Calculated properties

ωB97X-D3(BJ) gives gaseous Zn(OH)⁺ (singlet, cation of: hydroxozinc) a zero-point energy of 0.334 eV.
HSE gives a N dopant on an O site neighboring a N dopant on an O site (NO–NO) in corundum (Al$_2$O$_3$) (charge -1, spin 1/2, about C1 symmetry, nucleus: N with 4 Al at 1.84 to 1.99 Å, part of the defect, 2.61 Å from the atom with the most spin) a ¹⁴N HFC principal value A$_{ii}$ (lowest in magnitude) of 5.34 MHz, a nitrogen-14 hyperfine interaction tensor eigenvalue with the middle absolute value of 5.46 MHz, a largest-magnitude principal value of the ¹⁴N hyperfine tensor of 45.0 MHz and a core polarisation term of the ¹⁴N isotropic HFCC of -12.9 MHz.
PBEsol on HSE06 geometries predicts that Ta on Hf's site in monoclinic HfO2 (P21/c) (charge -1, spin 1, about C1 symmetry, nucleus: O with 3 Hf at 2.12 to 2.21 Å and 1 Ta at 2.24 Å, 2.24 Å from the atom with the most spin) has an isotropic ¹⁷O hyperfine constant A$_{iso}$ of 1.95 MHz, a ¹⁷O anisotropic HFCC A$_{aniso}$ (A∥ = A$_{iso}$ + 2A_aniso) of 1.04 MHz, a ¹⁷O quadrupole coupling constant of -1.34 MHz and a local spin population from Voronoi analysis of 0.053 electrons.
optB88-vdW//rev-vdW-DF2 gives the reaction cyclo[C(CH3)(O)CHCHCHCH]* → CH3C(O)CHCHCHCH* on Ru(0001) (remark: the same calculation in rev-vdW-DF2 missed its lab check) a transition-state energy relative to the adsorbed reactant of 0.67 eV.
r²SCAN gives a Zn atom (with a share of the trapped electrons; neighbours O at 1.94, 2.02 and 2.17 Å; nearest metal In at 2.63 Å; 2.33 Å from the defect) at interstitial H (charge -1; as a hydroxyl; nearest metals Zn at 2.3 Å, Zn at 2.4 Å, In at 2.5 Å, Zn at 2.8 Å and Zn at 3.1 Å) in amorphous phase of In-Ga-Zn-O with 1:1:2 cation stoichiometry (remark: not checked against measurements; a learned potential made the glass; metals trap two of the electrons, and in HSE06 such forms are almost never as stable as charge +1; without the cell's charged background, about 0.2 eV higher per unit of positive charge; with the core hole its sign may differ) an initial-state contribution to the Zn 1s binding energy shift from the average over Zn atoms in the defect-free film of 0.65 eV and a change in the atom's initial-state Zn 1s binding energy on introducing the defect of 0.64 eV.
RPBE//r²SCAN+rVV10 gives the reaction HBr(g) → Br(surface) + 1/2 H2(g) on NiAl(110) slab, initially bare, with Br surface coverage of 17.3 atoms per square nanometre (surface unit cell of 0.92 nm²) (remark: r2SCAN+rVV10 missed its lab check; a rebuilt layer, which a real surface needn't reach) a ΔE$_r$ averaged over coverage from 0 to this value of -0.34 eV.
r²SCAN ΔSCF on r²SCAN+rVV10 geometries predicts that a C atom (bonded to N and 2 C; one of 2 alike) of intact adsorbed benzotriazole on clean Si(100)-p(2×2) with buckled dimers (coverage 0.85 × 10¹⁴ cm⁻²) (remark: not checked against measurements; less sure, as electrons probably drifted into a level that the hole pulls down) has a core-level C 1s binding-energy shift (relative to C bonded to N and 2 C in gaseous benzotriazole, 1.38, 1.40 and 1.41 Å from its heavy neighbours) of -0.17 eV and a final-state (screening) part of the C 1s shift (relative to C bonded to N and 2 C in gaseous benzotriazole, 1.38, 1.40 and 1.41 Å from its heavy neighbours) of -2.29 eV.
PBEsol on HSE06 geometries predicts that interstitial H (charge +1; 1.7 Å into the amorphous SiO2 from the interface; nearest its centre are H at 0.0 Å, O at 1.0 Å and Si at 2.3 Å) in a stack of a-HfO$_2$/a-SiO$_2$ stack (remark: atoms' shifts narrowly missed their lab check; one small model of the interface) has an initial-state O 1s binding energy shift due to the defect, for a single atom 2.8 Å from the defect centre of 0.36 eV, an initial-state Si 2p binding energy shift due to the defect, for a single atom 2.9 Å from the defect centre of 0.47 eV, an initial-state Si 2p binding energy shift due to the defect, for a single atom 3.0 Å from the defect centre of 0.38 eV, an initial-state O 1s binding energy shift due to the defect, for a single atom 3.1 Å from the defect centre of 0.23 eV, a defect-induced ΔE$_B$(O 1s) (initial state, one atom 3.2 Å from the defect center, lower of 2 distinct values there) of 0.24 eV and a defect-induced initial-state O 1s binding-energy shift for one atom 3.2 Å from the defect center (higher-valued of 2 site types at that distance) of 0.45 eV.
scalar-relativistic ωB97M-V gives an isolated Ti⁰–I⁰ atom pair (lowest-lying state found, central collision (b = 0), energy in the centre-of-mass frame) (remark: not checked against measurements) a turning-point distance for a collision energy of 1 eV of 1.974 Å, a turning-point distance for a collision energy of 3 eV of 1.884 Å, a turning-point distance for a collision energy of 10 eV of 1.699 Å, a turning-point distance for a collision energy of 30 eV of 1.458 Å, a turning-point distance for a collision energy of 100 eV of 1.148 Å and a turning-point distance for a collision energy of 300 eV of 0.872 Å.
B2GP-PLYP-D3(BJ)//ωB97X-D3(BJ) gives the gas-phase dissociative ionization e⁻ + SiMe2(NHtBu) → SiMe(NHtBu)⁺ + CH3 + 2 e⁻ (remark: not checked against measurements) an E$_{th}$ (thermochemical, 0 K) of 9.37 eV.
r²SCAN+rVV10 predicts that perovskite CdSnO3 (stress-free, space group Pnma, pseudocubic axes a ≤ b ≤ c) (remark: this method missed its lab check) has a soft-mode frequency (E ∥ a) of 302 1/cm, a frequency of the soft mode polarized along b of 302 1/cm, a wavenumber of the soft transverse optical phonon polarised along c of 64 1/cm, a soft-mode fraction of the ionic dielectric tensor component ε$_{ion}$,aa of 0.26, a fraction of the b-axis ionic permittivity due to the soft mode of 0.26 and a fraction of the c-axis ionic permittivity due to the soft mode of 0.77.
r²SCAN+rVV10 predicts that the reaction PH2* → PH* + H* (decomposition of an adsorbed fragment; the group's H moves to a surface Ge atom that is bonded to its site, and its P atom bonds to a surface Ge atom that is bonded to its site) at neighbouring atoms of two dimers in one row (Ge-PH2 and Ge-H) on otherwise clean Ge(001)-2×1 (2.56 nm² cell) has a TS distance between the H and Ge atoms that become bonded of 1.63 Å, a TS distance between the P and Ge atoms that become bonded of 2.66 Å, a R(P-H) in the transition-state geometry, bond broken of 1.95 Å and a lower limit of the transition-state imaginary frequency of 583 1/cm.